Simulation summary

compound & space group & method & result \\
\hline
monoclinic Au1 Co1 Te4 & P2/m & r2SCAN+rVV10 & rigidity modulus 31.0 GPa; E 74.3 GPa; Poisson's ratio 0.20; density ρ 8.38 g/cm³; incompressibility K 37.4 GPa; universal elastic anisotropy (A$_{U}$) 1.1 \\
hexagonal O9 Rb2 Si4 & P6$_{3}$/m & r2SCAN shifted to the HSE06 gap & absorption threshold for vertical transitions at α = 1 μm⁻¹ 7.94 eV; calculated absorption onset energy minus bandgap 1.28 eV; absorption threshold for vertical transitions at α = 10 μm⁻¹ 8.96 eV; α$_{direct}$ at λ = 589 nm 0.00 per μm; ideal PCE at 0.5 μm absorber thickness (direct transitions only) 0.0 % \\